DFT results

When ThIrAl [P6̄2m] is calculated with r2SCAN, the formation energy is -1.02 eV per atom.

When Cu₂Ge(PO₄)₂(OH)₂·4H₂O [P2₁/c] is calculated with r2SCAN, the formation energy is -1.43 eV per atom.

We ran r²SCAN+rVV10 on La₄AgTe₂Se [P2/m] and found that its formation energy is -1.51 eV per atom.

When FeRh₄Ga₃ [P4/mmm] is calculated with r2SCAN, the formation energy is -0.64 eV per atom.

We ran r²SCAN+rVV10 on C5H4CuN2O4 [P21/c] and found that its formation energy is -0.53 eV per atom.

We ran r2SCAN on Mg3PtH6 [Cmc21] and found that its formation energy is -0.25 eV per atom.

When Cs₃K₂UO₆ [C2/m] is calculated with r2SCAN, the formation energy is -2.17 eV per atom.

When RbAgZrTe₃ [P2₁/m] is calculated with r²SCAN+rVV10, the formation energy is -0.95 eV per atom.

When CuCoGaF₆ [P3̄1c] is calculated with r²SCAN+U, the formation energy is -2.27 eV per atom.

We ran r²SCAN+rVV10 on FrK₂I₃ [P3̄m1] and found that its formation energy is -1.68 eV per atom.

When magnesium telluride [I4/m] is calculated with r²SCAN+rVV10, the formation energy is -0.92 eV per atom. In the lab, MgTe (wurtzite (B4), P63mc) shows a formation enthalpy of -208 kJ/mol, or -1.08 eV/atom (298 K).

We ran r2SCAN on La₆Ir₄Ag [Cmcm] and found that its formation energy is -0.66 eV per atom.